According to LAK on r2SCAN geometries, an O atom (neighbours In at 2.09 Å (which has 4 O), In at 2.10 Å (5 O), In at 2.14 Å (6 O); 2.94 Å from the defect) at an O vacancy with one H 3.3 Å away (charge 0; as H on metal; the missing O was bonded to 1 Ga and 3 Zn; the metals nearest to the vacant site are Ga at 1.7 Å, In at 1.9 Å, Zn at 2.2 Å, Ga at 3.3 Å and In at 3.8 Å) in amorphous In-Ga-Zn oxide (In:Ga:Zn = 3:2:1) (remark: not checked against measurements; a learned potential made the glass; this form is never the stable one in HSE06) has a Fermi contact coupling A_iso of ¹⁷O of -68.2 MHz, a smallest-magnitude principal component of the oxygen-17 hyperfine interaction of -56.0 MHz, an intermediate-magnitude ¹⁷O A-tensor principal component of -56.4 MHz and a ¹⁷O HFC tensor principal value of greatest magnitude of -92.1 MHz.

At the rev-vdW-DF2 level, the band of the Si-O stretch of OH bonded to Si (mixed with the motion of the slab's own bonds; the higher in wavenumber of 2 such; 2 modes per cell) at the reacting site after the step O-Hf(C5H5)(OH)2* + H2O → O-Hf(OH)3* + CpH (earlier: HfCp(NMe2)3 binds at O-H and loses NMe2 as HNMe2, then H2O replaces the grafted group's NMe2 with OH, releasing HNMe2 (twice)) on hydroxylated (101) face of α-cristobalite SiO2 with 4.9 OH nm⁻² present as single silanols (1.6 nm² cell) (remark: the product may have lower forms) shows a bond length averaged over the stretching bonds of 1.633 Å.

According to r2SCAN on r2SCAN+rVV10 geometries, intact adsorbed B2H6 on fluorinated (001) surface of monoclinic HfO2 with a bridging F coverage of 7.6 nm⁻² (coverage 0.95 per nm²) (remark: one of several forms of this termination; the surface is metastable, as it has a lower form; at best metastable, as a reacted form is lower) has an adsorption-induced vacuum level shift ΔE_vac (relative to the surface without adsorbate) of -0.33 eV.

At the optB88-vdW//rev-vdW-DF2 level, SiCl4 adsorbed on Ni/Si-terminated NiSi(111) precovered with 2.6 PF3 per nm² (1.16 nm² cell) (remark: the same calculation in rev-vdW-DF2 missed its lab check on clean surfaces) shows an E_ads (negative if bound) of -0.55 eV and a change in adsorption energy relative to the clean surface (positive = weaker binding) of -0.03 eV.

At the r²SCAN level, Hg on Al's site in alpha-Al2O3 in R-3c (net spin 1 μB at charge +2 and 2 μB at charge +1) (remark: one charge would lose its carrier to a band; from an extrapolated curve; such barriers missed their lab check, and real ones can be far lower) shows a non-radiative hole-capture barrier by Marcus theory, starting from charge state +1 of 0.24 eV.

According to PBEsol on HSE06 geometries, the Mn_{Ga}-Va_{Ga} complex in gallium mononitride (GaN) (charge +1, spin 2, about C1 symmetry, nucleus: Ga with 4 N at 1.93 to 1.94 Å, 4.53 Å from the atom with the most spin) (remark: a state with opposed spins is lower; the ground state is unsure; the isotropic part lacks core polarization) has an isotropic hyperfine parameter a(⁶⁹Ga) of -20.3 MHz and an anisotropic part (A∥ − a_iso)/2 of the ⁶⁹Ga hyperfine interaction of -0.50 MHz.

At the DD-RSH-CAM level, the point defect H_{i} in ordered In0.5Al0.5P in P-4m2 (remark: a lower state may be missing; this method missed its lab check) shows an E(-1/+1) - E_VBM of 1.33 eV and an E_CBM - E(-1/+1) of 1.04 eV.

According to rev-vdW-DF2, the reaction Ir(C2H4)2(Cp)* → Ir(C2H4)2* + (Cp)* on Ir(211) precovered with 7.7 NH per nm² (1.82 nm² cell) (remark: this method missed its lab check on clean surfaces' barriers; an adsorbate's ring lies on the surface, and has nearly left its metal) has an energy barrier for the surface reaction from the adsorbed initial state of 0.20 eV.